[GGA-PBEsol] Li2Ba2SbBi (P-6m2, no. 187), +4.5% shear strain between [0001] and [11-20]: direction-averaged hole mass m_h (harmonic mean) = 0.153 m0, strain energy = 5.345 meV/atom, shear stress τ = 1.208 GPa